low-density a-InGaZnO4 model with ρ = 5.24 g·cm⁻³, O atom (bonded to 3 In and 1 Zn at 2.03 to 2.26 Å), defect-free, quenched sample 5 by LAK on r2SCAN geometries (remark: such values missed their lab check; a learned potential made the glass) -> NQCC C_Q for ¹⁷O -2.49 MHz